Simulation summary

monoclinic ZrO2 (space group P21/c), Si on Zr's site next to Si on Zr's site, charge 0 by r2SCAN => Bader charge on a single O atom at 0.8 Å from the defect centre -1.58 e, Bader charge on a single O atom at 1.9 Å from the defect centre -1.49 e, Bader charge on a single O atom at 2.1 Å from the defect centre -1.46 e, Bader charge on a single O atom at 2.4 Å from the defect centre -1.46 e, Bader charge on a single O atom at 2.5 Å from the defect centre -1.50 e, Bader charge on a single O atom at 2.6 Å from the defect centre -1.43 e
hydroxyl-covered monoclinic HfO2(001) with a bridging OH density of 7.6 × 10¹⁴ cm⁻², O atom (in C9H21O3Ti; bonded to C and Ti, and to Hf of the surface) of the adsorbed product of the step O-H* + Ti(OiPr)4 → O-Ti(OiPr)3* + iPrOH, adsorbate coverage of 0.95 per nm² by r2SCAN on r2SCAN+rVV10 geometries (remark: the product may have lower forms) => ground-state Bader charge of O -1.21 e, q_Bader(O) with the core hole (hole charge included) -0.73 e, number of electrons gained by the adsorbate on core-hole formation from Bader analysis, which overestimates the charge transfer 0.22